With SCAN+rVV10, we obtain for trigonal ZnCa2Te3 (P-3m1) a hole mass (harmonic mean over directions) of 0.327 m_e.
Calculations on cubic IrScLiSb (F-43m) with MS2 yield a hole mass (harmonic mean over directions) of 0.313 m_e.
With rMS-RPBEl, we obtain for monoclinic ZnHg2CdS4 (Cm) a hole mass (harmonic mean over directions) of 0.225 m_e.
Calculations on SrHgF4 (P4/mmm) with BLYP yield a hole mass (harmonic mean over directions) of 2.250 m_e.